First-principles data

formula & symmetry & method & occupation n_4d per Mo atom & centre of gravity of the occupied Mo 4d states with respect to the Fermi energy [eV] & occupation n_5d per Pt atom & centre of gravity of the occupied Pt 5d states with respect to the Fermi energy [eV] \\
\hline
Mo2Pt & C2/m & DFT (r2SCAN) & 5.2 & -2.69 & 8.8 & -4.39 \\